formula	symmetry	system	method	remark	work function Φ [eV]
Ti4FeRh	P4/mmm	(110) surface, 4.2 Å film	vdW-DF2	-	4.36
Pd₄Au₃Al	I4/mmm	(100)-oriented surface, 6.1 Å thick film	HSE06 hybrid DFT	-	5.03
Ni₇Cu₂	P-62m	(10-10)-oriented surface, 5.9 Å thick film	HSE06 hybrid DFT	doubtful	4.26
V₄SbSe₈	F-43m	(001)-oriented surface, 10.2 Å thick film	r2SCAN meta-GGA	-	5.18
Y₅RuAg₄	-	(101)-cut slab, ≈10-Å-thick layer with the outermost Ag substituted by Zn, indices in the ordered crystal's lattice basis	r2SCAN meta-GGA	-	3.35
Sc3Rh2Al	P4/mmm	(110) surface, 9.1 Å film	HSE06 hybrid DFT	-	3.97
Ta₂W₄Mo	Cm	(010)-oriented surface, 6.7 Å thick film	HSE06 hybrid DFT	-	4.88
YPdAs₂	P4/nmm	(101)-oriented surface, 11.1 Å thick film	r²SCAN+D3(BJ)	-	4.61
GdHg	Pm-3m	(110)-oriented surface, 15.7 Å thick film	r2SCAN meta-GGA	-	3.44
MoVC2	P-3m1	(10-10) surface, 7.4 Å film	HSE06 hybrid DFT	-	4.58
FeRh₂Al₃	P4/mmm	(110)-oriented surface, 6.2 Å thick film	HISS	-	4.77
Ti5TaN6	C2/m	(010) surface, 13.5 Å film	HSE06 hybrid DFT	-	2.92